[revPBE+D3(BJ)] CuPt-ordered GaAlAs2 (R3m), (11-20) surface, 8.0 Å film: calculated band gap = 1.10 eV
[PBEsol] monoclinic Co4Pd3 (C2/m), Cu_{Pd} (site 2 of 2), 6.67% Cu doping: lattice parameter along the a axis = 11.04 Å, b-axis lattice constant = 2.613 Å, c-axis length = 6.351 Å, avg. dopant–NN distance (12 neighbors) = 2.623 Å, relative change in volume per atom = -0.752 %
[HSE06@PBE] triclinic TaNb5O15 (P1): calculated band gap = 4.61 eV
[PBEsol] C15 ScAl2 (Fd-3m): lattice parameter along the a axis = 7.530 Å; vs measured: a = 7.58 Å (Cu2Mg type)